Crystal	Space group	Method	Unscreened plasma energy of free electrons [eV]	Least unscreened plasma energy over polarisations [eV]	Lowest plasmon [eV]	Plasmonic quality −ε1/ε2 at 633 nm	Sunlight absorbed by an opaque piece [%]	Daylight through a 10 nm film [%]
NiPd4In5	P4/mmm, No. 123	r²SCAN	7.40	7.02	11.68	0.23	33	40